Computed values

At the r2SCAN meta-GGA level, Hf7Rh3 (P63mc) shows a formation energy of -0.5 eV per atom. At the r²SCAN+rVV10 level, Ag2Mo2O7 (P-1) shows a formation energy of -1.6 eV per atom.